Calculated properties

At the DFT (r2SCAN) level, CoIn2Si2 (space group C2/m) shows a Δω = ω(compressed) − ω0 of the highest Raman-active mode at 1% linear compression of 6.69 cm-1.
At the r²SCAN+rVV10 level, GaGe2Bi (space group I-42d) shows a Δω = ω(compressed) − ω0 of the highest Raman-active mode at 1% linear compression of 13.1 cm-1.